HfNi₂Si₃(114) slab (space group I4/mmm, tetragonal), spin-restricted / DFT-r2SCAN / γ_surf: 1.9 J/m^2